DFT results

- pyrochlore calcium pyrotantalate: r²SCAN formation energy -3.3 eV/atom
- PdCoIr2Si2 (P3m1, trigonal), ε_biax = -2% in the (0001) plane: HSE06 magnetic moment 0.3 μB/atom
- C6H6BrN (P2_1/m, monoclinic), external pressure of 1.5 GPa: rVV10 calculated smallest direct gap 3.560 eV
- Ce2STeH2 (P-3m1, trigonal): r²SCAN volume 19 Å³/atom